DFT results

According to rev-vdW-DF2//r2SCAN+rVV10, the reaction InCl* + F* + HCl(g) → InCl2* + HF(g) at a top In atom (originally bonded to 6 F) on InF3(01-12) facet (1.17 nm² cell) (remark: not checked against measurements; a state may be metastable) has a ΔE of ligand uptake of -0.04 eV.